## Ge2Ir2OsTi2 (F-43m, no. 216)
HSE06 results
B (HSE06): 235 GPa
shear modulus (HSE06): 116 GPa
HSE06 Young's modulus: 298 GPa

## Al2HgO6Si (C2, no. 5)
HSE06 results
B (HSE06): 135 GPa
shear modulus (HSE06): 66 GPa
HSE06 Young's modulus: 169 GPa

## Hf2ZrTi2Os5Ir5Al5 (C2)
HSE06 results
B (HSE06): 255 GPa
shear modulus (HSE06): 154 GPa
HSE06 Young's modulus: 384 GPa

## Co2GaSbTa2 (I-42d, no. 122)
HSE06 results
B (HSE06): 195 GPa
shear modulus (HSE06): 108 GPa
HSE06 Young's modulus: 273 GPa